Calculated properties

Mn6ScSn6 (P6/mmm, #191) was studied in r2SCAN, where its E_f equals -0.15 eV/atom.